{"compound": "O3RhSr2", "space_group": "Immm", "method": "DFT (r2SCAN)", "formation energy from the elements [eV per atom]": -2.30}
{"compound": "Sr3Rh4Si4", "space_group": "I-43m", "method": "DFT (r2SCAN)", "formation energy from the elements [eV per atom]": -0.86}
{"compound": "GdIrO6Sr2", "space_group": "C2/m", "method": "DFT (r2SCAN)", "formation energy from the elements [eV per atom]": -2.55}
{"compound": "AuCu3-type Pd3Yb", "method": "DFT (r2SCAN)", "formation energy from the elements [eV per atom]": -0.72}